formula, space group, system, theory, result
tetragonal BiPO4 (bismuth phosphate), I4_1/a, (101) surface, r²SCAN, ionization potential 6.33 eV
Cu4VO4, C2/m, -, r2SCAN+U, density 6.16 g/cm³; energy above competing phases 55 meV/atom